Calculated properties

- tetragonal CuHf4Zr in P4/mmm, tetragonal, (101) surface, t_film = 12.1 Å: GGA-PBEsol surface energy σ 2.07 J/m2
- hexagonal GdInO3, Pb_In center, on 1 of 6 sublattice sites: GGA-PBEsol substitution energy 2.18 eV
- orthorhombic Hf4MoN6Nb in Amm2, orthorhombic: AM05 (remark: doubtful: it includes the strain energy of another functional's geometry) ΔEf -1.66 eV/atom
- trigonal N2VZr in P3m1, trigonal: HSE DOS within ~0.4 eV of EF 0.360 states/eV per atom, C13 173.8 GPa, C33 483.3 GPa, C44 177.3 GPa
- zircon-type O4ScV: HSE cell parameter a 6.775 Å, c-axis length 6.098 Å [measured: a = 6.777, c = 6.134 Å (X-ray powder diffraction)]
- orthorhombic Al9Ru2Y3 in Immm, orthorhombic, Al_Y⁰ center (17-fold site), supercell size: 28 atoms, reference: pure elements: r²SCAN energy of formation 2.56 eV
- triclinic AgAuHgO4 in P-1, triclinic: HSE12 theoretical band-gap energy 2.19 eV
- BaMg3La2 in P4/mmm, neutral O interstitial, 24-atom cell, from the pure elements: HSE (remark: doubtful: it includes the strain energy of another functional's geometry) energy of formation -4.87 eV
- trigonal HfN2Zn in P3m1, trigonal, (11-20) surface, t_film = 6.5 Å: HSE12 theoretical Eg^dir 3.399 eV
- orthorhombic Ni8SbSn2 in Immm, orthorhombic, (001) surface, t_film = 10.9 Å: r2SCAN+rVV10 electron work function 4.63 eV
- rhombohedral At3Sb in R-3, rhombohedral: HSE06+D3(BJ) theoretical band-gap energy 1.93 eV
- trigonal Ag2BaMgO8V2 in P-3, trigonal, Zr_V center, Zr doping level: 16.7%: GGA-PBEsol (remark: doubtful) net magnetic moment of the simulation cell (spin only) 0.186 μB, maximum spin magnetic moment on a single atom 0.148 μB
- TiF2 in Fm-3m: HSE theoretical band-gap energy 2.79 eV
- K3NaH4S4 in P1: r²SCAN median optical transition energy E_med 8.616 eV
- rhombohedral FrI2K in R-3m, rhombohedral, (10-10) surface, t_film = 9.0 Å: HISS+SOC CBM depth below vacuum 2.27 eV
- NaBH3 in P-1: HSE theoretical Eg^dir 6.040 eV